First-principles data

crystal  space group  system  theory  remark  result
H-phase Ti2AlC  -  at the r2SCAN equilibrium geometry  r2SCAN + Boltzmann transport with a constant mean free path  not checked against measurements  three-axis-averaged transverse orbital Δρ/ρ(0) at Bℓ = 100 T nm (ℓ the mean free path) 1.1 %; three-axis-averaged transverse orbital Δρ/ρ(0) at Bℓ = 1000 T nm (ℓ the mean free path) 33 %; longitudinal orbital MR (three-axis average, field × mean free path = 100 T nm) 0.36 %; longitudinal orbital MR (three-axis average, field × mean free path = 1000 T nm) 6.0 %
amorphous InGaZnO4 of low density (5.53 g/cm³)  -  O atom (bonded to 2 In, 1 Ga and 1 Zn; 3.47 Å from the defect) at an O vacancy holding one H (charge -1; as H on metal; the missing O was bonded to 2 In and 1 Zn; nearest metals Zn at 1.7 Å, In at 1.7 Å, In at 2.3 Å, Zn at 3.2 Å and In at 3.3 Å)  HSE06 on r2SCAN geometries  such values missed their lab check; a learned potential made the glass; metals trap two of the electrons, and in HSE06 such forms are almost never as stable as charge +1  ¹⁷O quadrupole coupling constant (C_Q) -3.19 MHz
[AsO(OH)2]⁻ in aqueous solution  -  trigonal pyramid, spin singlet  ωB97M-V/SMD//B3LYP-D4 with no outer waters  -  IAO-derived charge on the arsenic atom 1.24 e; average IAO charge per hydroxide ligand -0.54 e; O(oxo) IAO charge -1.17 e; IAO charge on the most positive H 0.373 e
4H-SiC  P63mc  vacancy of Si, 4H polytype, charge -3, spin 1/2, on the quasi-cubic site of Si, about Cs symmetry, nucleus: C with 4 Si at 1.87 to 1.91 Å, 3.15 Å from the atom with the most spin  HSE06 hybrid DFT  rough, as it's sensitive to the k-mesh  ¹³C hyperfine A-tensor eigenvalue closest to zero 0.31 MHz; intermediate-magnitude principal value of the ¹³C hyperfine tensor -6.27 MHz; ¹³C hyperfine principal value Azz (largest in magnitude) -7.02 MHz; core spin-polarisation contribution to the ¹³C Fermi contact term -2.71 MHz
alpha-Al2O3  R-3c  vacancy of O next to a vacancy of O, charge -1, spin 1/2, about Ci symmetry, nucleus: Al with 5 O at 1.88 to 2.01 Å, 2.82 Å from the atom with the most spin, mean of 2 alike  DD-PBE0 on HSE06 geometries  -  quadrupole coupling constant CQ(²⁷Al) -6.36 MHz; N↑ − N↓ in the atom's Voronoi cell 0.160 electrons
SnF4(001) surface  -  reaction Sn* + 4 F* + 4 HCl(g) → Sn vacancy + SnCl4(g) + 4 HF(g) at a top Sn atom (originally bonded to 6 F), periodic surface cell, 1.65 nm² in area  ωB97M-V//r2SCAN+rVV10  r2SCAN+rVV10 missed its lab check on which materials etch  overall reaction energy, normalised to the number of atoms removed 2.72 eV
β-Si3N4(0001) surface with 6.0 NH2/nm² and 6.0 NH/nm²  -  reaction N-H* + Si2Cl6 → N-SiCl3* + SiHCl3 (first ligand exchange; SiCl3 = trichlorosilyl), slab model with a 1.50 nm² lateral cell  HSE06-D3(BJ)//r2SCAN+rVV10  not checked against measurements; other bonds change too  energy of adsorption before reaction, with negative values for bound states -1.10 eV
wurtzite Al0.75Sc0.25N with Gd on 4.17% of the cation sites  -  stress-free, one quasi-random Al34Sc12Gd2N48 cell, uniform polarization reversal through the layered hexagonal structure  r2SCAN+rVV10  -  half the switched polarization along c 114.2 μC/cm2; mean displacement of the anion sublattice relative to the cation sublattice 1.096 angstrom; effective anion charge averaged over the switching path -2.99 e
wurtzite GaN  P63mc  Ti on Ga's site, charge 0, spin 1/2, about Cs symmetry, nucleus: Ti with 4 N at 1.99 to 2.04 Å, part of the defect and with the most spin  r2SCAN on HSE06 geometries  not checked against measurements  ⁴⁷Ti QCC 39.2 MHz
reaction Al(Me-amd)(CH3)2* → Al(CH3)2* + Me-amd* on Ru(0001)  -  Me-amd: N,N'-dimethylacetamidinate  r2SCAN+rVV10//rev-vdW-DF2  this method puts whole depositions too far uphill; a bond is so stretched that an adsorbate may be little more than its pieces  surface reaction energy ΔE, each adsorbate in its own cell 0.21 eV
W  Im-3m, #229  isolated [111] nanowire with a diameter of 1.65 nm, made, 37-atom repeat unit  PBEsol on rescaled r2SCAN geometries  -  N(EF) 0.646 states/(eV atom)
bare RuAl(110)  -  C atom (in C8H12Pt; bonded to 3 C) of reacted Pt(MeCp)Me3 (split into C8H12Pt (on Al and Ru), CH3 (on Al and Ru) and H (on Ru)), coverage 1.00 per nm²  PBEsol ΔSCF on r2SCAN+rVV10 geometries  its lab check passed, but had no case like this; other products may be lower  binding energy Eb of the carbon 1s level with respect to the Fermi energy after calibration to one experimental line 284.04 eV
the reaction Rh(acac)2* + O* → Rh(CH3C(O)CHC(CH2)O)(acac)* + OH* on Rh(111)  -  acac: acetylacetonate  harmonic transition-state theory on RPBE//rev-vdW-DF2  -  log10 of the forward rate constant in site⁻¹ s⁻¹ at 200 °C and unit coverages 3.8; log10 of the forward rate constant in site⁻¹ s⁻¹ at 300 °C and unit coverages 5.4; log10 of the forward rate constant in site⁻¹ s⁻¹ at 400 °C and unit coverages 6.6; log10 of the reverse reaction rate per site in s⁻¹ at unit coverages and 300 °C 5.1
an N vacancy near the interface of pseudomorphic Al0.25Ga0.75N on GaN(0001)  -  6.2 Å into the GaN from interface 2, the N face, (000-1), of GaN against Al0.25Ga0.75N, at a site bonded to 4 Ga  HSE06 hybrid DFT  one site in one model; this method missed its lab check  E(+1/0) − EV, with EV of Al0.25Ga0.75N 3.27 eV; trap level (+1/0) below EC of Al0.25Ga0.75N 0.44 eV; E(0/-1) − EV, with EV of GaN 3.18 eV; trap level (0/-1) below EC of GaN 0.03 eV; E(0/-1) − EV, with EV of Al0.25Ga0.75N 3.33 eV; trap level (0/-1) below EC of Al0.25Ga0.75N 0.38 eV
CH3CH(CH3)CH3 adsorbate on the N/Ti-terminated TiN(100) facet  -  -  detailed balance with unit sticking on rev-vdW-DF2  this method missed its lab check on binding energies  desorption rate constant at 200 °C, log10(k/s⁻¹) 11.3; desorption rate constant at 300 °C, log10(k/s⁻¹) 11.9; desorption rate constant at 400 °C, log10(k/s⁻¹) 12.3
H-terminated Si(100)-(2×1) (one H per dimer atom)  -  O atom (in CH3O2; bonded to C, and to Si of the surface) of reacted HCOOH (turned into CH3O2 (with H from the slab, on Si)), 0.85 nm⁻² coverage  HSE06 ΔSCF on r2SCAN+rVV10 geometries  not checked against measurements; other products may be lower  ΔBE(O 1s) vs. O bonded to C in HCOOH(g) -2.44 eV